{"compound": "hexagonal AgCoO2(0001) covered by rutile RuO2(100)", "method": "r2SCAN+rVV10", "minimum atom–atom distance between film and substrate [Å]": 1.99, "interface dipole [eV]": 1.53}
{"compound": "Pm-3m ErMg(100) on Fm-3m Cu(100)", "method": "r2SCAN+rVV10", "work of interfacial separation [J/m2]": 2.86, "minimum atom–atom distance between film and substrate [Å]": 2.58, "contact potential difference Φ(ErMg) − Φ(Cu) [eV]": -1.48}
{"compound": "rhombohedral RhF3(01-12) covered by cubic LiCl(100)", "method": "r2SCAN+rVV10", "work of interfacial separation [J/m2]": 1.16, "minimum atom–atom distance between film and substrate [Å]": 1.93, "interface dipole [eV]": -0.971}
{"compound": "Fm-3m KH(110) on P42/mnm SnO2(100)", "method": "r2SCAN+rVV10", "work of interfacial separation [J/m2]": 0.995, "minimum atom–atom distance between film and substrate [Å]": 1.73, "interface dipole [eV]": -3.36}